{"formula": "I4/mmm TiH2(101) on Pnma Ba3GeO(010)", "xc": "r2SCAN+rVV10 with HSE06 band edges", "remark": "this method failed a lab check: a barrier's change between two metals on one substrate", "n-type Schottky barrier height [eV]": 0.56, "p-type Schottky barrier height [eV]": 0.02}
{"formula": "monoclinic Y₂SiO₅(10-1)/rhombohedral CuRhO₂(10-14)", "xc": "r2SCAN+rVV10 with HSE06 band edges", "valence-band edge of Y₂SiO₅ above that of CuRhO₂ [eV]": -2.19, "conduction-band edge of Y₂SiO₅ above that of CuRhO₂ [eV]": 2.08}
{"formula": "amorphous Zr0.9Sr0.1O1.9 on 4H-SiC", "xc": "r2SCAN with hybrid band edges", "remark": "a learned potential made the glass", "ΔE_v (hole barrier) [eV]": 2.138}
{"formula": "Pt(001) on YF3(010) (β-YF3 structure)", "xc": "r2SCAN+rVV10 with HSE06 band edges", "n-type Schottky barrier height [eV]": 4.71}
{"formula": "amorphous Si3N4 on SiGe3", "xc": "r2SCAN", "remark": "a learned potential made the glass; this method failed its lab check", "dielectric film density [g/cm³]": 2.773, "optical dielectric constant of the insulator": 3.871}
{"formula": "inverse perovskite K₃AuO(110)/K2NiF4-type Ba₂ZrS₄(001)", "xc": "r2SCAN+rVV10 with HSE06 band edges", "valence-band edge of K₃AuO above that of Ba₂ZrS₄ [eV]": -0.19, "conduction-band edge of K₃AuO above that of Ba₂ZrS₄ [eV]": -0.15}
{"formula": "a-P₀.₆Zr₀.₄O₂.₃ on a 4H-SiC substrate", "xc": "r2SCAN with hybrid band edges", "remark": "a learned potential made the glass", "ΔE_v (hole barrier) [eV]": 2.39}
{"formula": "Ag(111) on YF3(001) (β-YF3 structure)", "xc": "r2SCAN+rVV10", "interface distance d_int [Å]": 2.38}
{"formula": "AuPb₂/SiGe(100) Schottky contact", "xc": "r2SCAN with HSE06 band edges", "remark": "this method failed its lab check", "n-type Schottky barrier height [eV]": 0.81, "p-type Schottky barrier height [eV]": 0.22}
{"formula": "YZn on ZnO(000-1)", "xc": "r2SCAN with HSE06 band edges", "remark": "this method failed its lab check", "n-type Schottky barrier height [eV]": -0.70, "p-type Schottky barrier height [eV]": 3.20}
{"formula": "ZrAg/c-BN(110) Schottky contact", "xc": "r2SCAN", "interfacial energy γ [J/m^2]": 2.40}
{"formula": "junction between β-(Al₀.₁₂₅Ga₀.₈₇₅)₂O₃ and β-Al₀.₇₅In₀.₅Ga₀.₇₅O₃, coherently strained to (010)-oriented β-Al₀.₇₅In₀.₅Ga₀.₇₅O₃", "xc": "a dielectric-dependent hybrid+SOC", "conduction-band edge of β-Al0.75In0.5Ga0.75O3 above that of β-(Al0.125Ga0.875)2O3 [eV]": -0.159, "theoretical band gap of β-(Al0.125Ga0.875)2O3 [eV]": 5.057, "theoretical band gap of β-Al₀.₇₅In₀.₅Ga₀.₇₅O₃ [eV]": 4.952}